Simulation summary

Compound	Case	Functional	Remark	Result
breakup of the free negative ion TaCl2Br2⁻ into TaCl2Br⁻ and Br fragments	-	ωB97M-V//ωB97X-D3(BJ)	not checked against measurements	dissociation energy at 0 K 4.25 eV
O_i defect in amorphous In-Zn oxide, cation ratio In:Zn = 1:2	at a site where it rests at charge 0 as a peroxide ion, with O bonded to Zn at 2.05 Å, Zn at 2.05 Å, Zn at 2.09 Å, and O bonded to Zn at 2.04 Å, In at 2.19 Å, Fermi level at the conduction band minimum, against ½O2	r2SCAN	a learned potential made the glass; not checked against measurements, and a related check on crystals missed; one site in one model	defect formation energy, q = 0 0.58 eV; defect formation energy, q = -2 -0.48 eV